Formula; Symmetry; Theory; Result
La4GaAl3; Pmm2; DFT (r2SCAN); "average La Bader charge 1.20 e; average Ga Bader charge -1.82 e; average Al Bader charge -1.00 e"
K3IF8; I4/mmm, no. 139; DFT (r2SCAN); "average K Bader charge 0.90 e; average I Bader charge 3.01 e; average F Bader charge -0.72 e"
OsRb2Br5Cl; I4mm, no. 107; r2SCAN+rVV10; "average Rb Bader charge 0.86 e; average Os Bader charge 1.21 e; average Br Bader charge -0.48 e; average Cl Bader charge -0.52 e"
Al2VTi2; Amm2, no. 38; DFT (r2SCAN); "average Ti Bader charge 0.69 e; average V Bader charge -0.10 e; average Al Bader charge -0.64 e"
hexagonal cadmium selenide; -; r2SCAN+rVV10; "average Cd Bader charge 0.82 e; average Se Bader charge -0.82 e"
rhombohedral yttrium oxychloride; -; r2SCAN+rVV10; "average Y Bader charge 2.20 e; average O Bader charge -1.44 e; average Cl Bader charge -0.76 e"
tribasic lead sulfate (Pb4O8SH2); -; r2SCAN+rVV10; "average Pb Bader charge 1.37 e; average H Bader charge 0.57 e; average S Bader charge 4.03 e; average O Bader charge -1.33 e"
MnZnF6; P-31c, no. 163; r2SCAN+U; "average Zn Bader charge 1.59 e; average Mn Bader charge 2.29 e; average F Bader charge -0.65 e"
AuTi6Sb2; P-62m, no. 189; DFT (r2SCAN); "average Ti Bader charge 1.07 e; average Au Bader charge -2.55 e; average Sb Bader charge -1.93 e"
AlPt2ScBa; I-4m2, no. 119; DFT (r2SCAN); "average Ba Bader charge 1.23 e; average Sc Bader charge 1.57 e; average Pt Bader charge -2.16 e; average Al Bader charge 1.52 e"
Zn4Mg5; C2/m, no. 12; DFT (r2SCAN); "average Mg Bader charge 1.45 e; average Zn Bader charge -1.81 e"
Bi3O10P2; P-1, no. 2; DFT (r2SCAN); "average Bi Bader charge 2.15 e; average P Bader charge 3.87 e; average O Bader charge -1.42 e"
Ir3Zr2Sc; P-3m1, no. 164; DFT (r2SCAN); "average Sc Bader charge 1.63 e; average Zr Bader charge 1.75 e; average Ir Bader charge -1.71 e"
NiFe8; I4/mmm, no. 139; DFT (r2SCAN); "average Fe Bader charge 0.05 e; average Ni Bader charge -0.41 e"
ordered BaTe0.5Se2.5; Cm, no. 8; r2SCAN+rVV10; "average Ba Bader charge 1.48 e; average Te Bader charge 0.25 e; average Se Bader charge -0.64 e"
CuPt2Mn; I4/mmm, no. 139; DFT (r2SCAN); "average Mn Bader charge 1.05 e; average Pt Bader charge -0.67 e; average Cu Bader charge 0.29 e"